Calculated properties

According to DFT-HSE06, ZrO2:(Zn,W) in the polar Pca2₁ phase, on 3.12% and 3.12% of cation sites respectively (fully relaxed, single Zr30ZnWO64 SQS) (remark: not checked against measurements) has an ε_∞ (mean) of 4.71.